{"compound": "Si", "system": "complex formed by a substitutional carbon dopant and a substitutional indium dopant, charge -1, C3v symmetry, local vibrational mode: the highest of 2, 2-fold degenerate", "method": "r2SCAN meta-GGA", "change in harmonic wavenumber when the defect's carbon-12 atom is replaced by carbon-13 [cm^-1]": -21.1}
{"compound": "4H-SiC", "system": "complex formed by a chlorine dopant on a carbon site and a silicon-on-carbon antisite defect, 4H polytype, charge +3, C1 symmetry, local vibrational mode: the highest of 2, in a phonon gap", "method": "r2SCAN meta-GGA", "remark": "its lab check passed, but had no case like this", "Δω_harm (²⁸Si→³⁰Si at defect Si) [cm^-1]": -9.6}
{"compound": "monoclinic HfO2", "space_group": "P21/c", "system": "complex formed by a sulfur dopant on an oxygen site and a hydrogen interstitial defect, charge -1, at a 3-fold site of O, C1 symmetry, local vibrational mode: the highest of 3", "method": "r2SCAN meta-GGA", "harmonic frequency shift on replacing the defect's hydrogen with deuterium [cm^-1]": -462.5, "harmonic H/D frequency ratio with the defect's H replaced by D": 1.402}
{"compound": "α-quartz SiO2", "space_group": "P3221", "system": "complex formed by a tin dopant on a silicon site and a hydrogen interstitial defect, charge -1, C1 symmetry, local vibrational mode: the 2nd highest of 2, a bend or wag of H across its bond to O, in a phonon gap", "method": "r2SCAN meta-GGA", "remark": "its lab check passed, but had no case like this; less sure, as it changed much in a smaller cell", "¹⁶O → ¹⁸O isotope shift of the harmonic frequency for an O atom 0.99 Å from the defect H atom [cm^-1]": -17.1}
{"compound": "beta-Si3N4", "space_group": "P63/m", "system": "complex formed by an aluminum dopant on a silicon site and a hydrogen interstitial defect, charge 0, C1 symmetry, local vibrational mode: the highest of 5, mainly a stretch of N-H", "method": "r2SCAN meta-GGA", "remark": "rough, as the stretch pulls hard on its neighbours", "harmonic frequency shift on replacing the defect's hydrogen with deuterium [cm^-1]": -724.3, "harmonic H/D frequency ratio with the defect's H replaced by D": 1.366, "harmonic wavenumber shift Δν for ¹⁵N-for-¹⁴N substitution at one nitrogen atom 1.06 Å from the defect's hydrogen [cm^-1]": -5.8}
{"compound": "GaN", "system": "silicon dopant on a gallium site, charge +1, C3v symmetry, local vibrational mode: the 2nd highest of 5, mostly of atoms other than the defect's Si", "method": "r2SCAN meta-GGA", "remark": "may lie within the host's longitudinal optical band", "Δω_harm (²⁸Si→³⁰Si at defect Si) [cm^-1]": 0.0, "harmonic wavenumber shift Δν for ¹⁵N-for-¹⁴N substitution at one nitrogen atom 1.78 Å from the defect's silicon [cm^-1]": -13.7}